DFT results

r2SCAN run on Co1 La1 O3 (space group R-3c, no. 167), under biaxial strain of -0.5% in the (0001) plane finished: E(ε) − E(0) = 0.729 meV per atom, mean in-plane stress (negative in compression) = -1.863 GPa
LDA run on FePd7 (space group Fm-3m), +0.75% biaxial strain in the (110) plane finished: E(ε) − E(0) = 1.664 meV per atom, mean in-plane stress (negative in compression) = 2.533 GPa
PBEsol run on Ge4 N8 Pb1 Si1 (space group I-4, no. 82), under uniaxial strain of +1.6% in the [001] direction, other dimensions fixed finished: E(ε) − E(0) = 1.822 meV per atom, uniaxial stress (+ tensile, − compressive) = 3.727 GPa
r2SCAN+D3(BJ) run on C6H7N3O3 (space group P21/c), -0.8% biaxial strain in the (001) plane finished: E(ε) − E(0) = 0.134 meV per atom, mean in-plane stress (negative in compression) = -0.298 GPa
PBEsol run on Bi2 O3 (space group P-42_1c, no. 114), under biaxial strain of +1% in the (001) plane finished: E(ε) − E(0) = 0.291 meV per atom, mean in-plane stress (negative in compression) = 0.633 GPa
EAM (force field) run on TaW7 (space group C2/m), +1.6% uniaxial strain along [100], other dimensions held finished: E(ε) − E(0) = 5.962 meV per atom, uniaxial stress (+ tensile, − compressive) = 7.286 GPa
rev-vdW-DF2 run on ordered MoS0.5Te1.5 (space group P3m1, no. 156), under biaxial strain of +1% in the (0001) plane finished: E(ε) − E(0) = 2.336 meV per atom, mean in-plane stress (negative in compression) = 1.649 GPa
PBEsol run on ordered Mg0.875Zn0.125 (space group P-6m2, no. 187), [1-100] axis strained uniaxially by -1% finished: E(ε) − E(0) = 0.525 meV per atom, uniaxial stress (+ tensile, − compressive) = -0.711 GPa
MACE-MPA-0 (machine-learned potential) run on Ti5MoRu4 (space group P4/mmm), +4.5% shear strain between [001] and [110] finished: E(ε) − E(0) = 6.415 meV per atom, tangential stress = 3.116 GPa
PBEsol run on Hg3 S1 Se2 (space group P3m1, no. 156), [0001] axis strained uniaxially by -1% finished: E(ε) − E(0) = 0.546 meV per atom, uniaxial stress (+ tensile, − compressive) = -0.607 GPa
MACE-MPA-0 (machine-learned potential) run on Ag1 Ni3 Sb1 Sn2 (space group Cm, no. 8), (100)-plane biaxial strain: +3%, cell clamped out of plane finished: E(ε) − E(0) = 18.96 meV per atom, mean in-plane stress (negative in compression) = 5.247 GPa
MEAM (force field) run on D024 TiPt3 (space group P63/mmc), +2.25% shear strain between [0001] and [11-20] finished: E(ε) − E(0) = 1.754 meV per atom, tangential stress = 1.625 GPa
PBEsol run on InGa6As3Sb4 (space group R3m), -3% biaxial strain in the (0001) plane, other dimensions held finished: E(ε) − E(0) = 22.54 meV per atom, mean in-plane stress (negative in compression) = -4.664 GPa
PET-OMat-S (machine-learned potential) run on Co1 Ge2 Ni1 Si2 (space group R3m, no. 160), under biaxial strain of +3% in the (0001) plane finished: E(ε) − E(0) = 13.08 meV per atom, mean in-plane stress (negative in compression) = 5.212 GPa
PBEsol run on Ag2 Se3 Sn1 (space group Cmc2_1, no. 36), under biaxial strain of -4.5% in the (001) plane finished: E(ε) − E(0) = 22.99 meV per atom, mean in-plane stress (negative in compression) = -2.834 GPa
MACE-MPA-0 (machine-learned potential) run on Rh7Sn3 (space group C2/m), +3% uniaxial strain along [010] finished: E(ε) − E(0) = 5.542 meV per atom, uniaxial stress (+ tensile, − compressive) = 3.620 GPa
mBEEF run on La1 Se1 Te1 Tl1 (space group P-6m2, no. 187), under biaxial strain of -1.6% in the (0001) plane finished: E(ε) − E(0) = 3.765 meV per atom, mean in-plane stress (negative in compression) = -1.007 GPa
r2SCAN run on C4 Ca1 O4 (space group I4_1/amd, no. 141), [100] axis strained uniaxially by +1.6% finished: E(ε) − E(0) = 0.977 meV per atom, uniaxial stress (+ tensile, − compressive) = 1.667 GPa
vdW-DF2 run on cubic Mg2Ge, under biaxial strain of -1% in the (111) plane finished: E(ε) − E(0) = 1.577 meV per atom, mean in-plane stress (negative in compression) = -1.099 GPa
PET-OMat-S (machine-learned potential) run on α-Ta2C, under biaxial strain of +3% in the (11-20) plane finished: E(ε) − E(0) = 36.14 meV per atom, mean in-plane stress (negative in compression) = 13.19 GPa
PBEsol run on RhSnTe (space group P21/c), -3% biaxial strain in the (010) plane finished: E(ε) − E(0) = 27.11 meV per atom, mean in-plane stress (negative in compression) = -6.762 GPa
r2SCAN run on Cu4 O6 Pb1 Sr1 (space group C2/m, no. 12), under uniaxial strain of -4.5% in the [100] direction, other dimensions fixed finished: E(ε) − E(0) = 27.95 meV per atom, uniaxial stress (+ tensile, − compressive) = -15.49 GPa
r2SCAN+D3(BJ) run on S2 Se2 Ti1 Zr1 (space group P2/m, no. 10), under biaxial strain of -0.75% in the (100) plane finished: E(ε) − E(0) = 1.416 meV per atom, mean in-plane stress (negative in compression) = -1.219 GPa
r2SCAN run on ordered Cd0.8Hg0.2O (space group C2/m, no. 12), under biaxial strain of +3.6% in the (001) plane (remark: doubtful) finished: E(ε) − E(0) = 16.33 meV per atom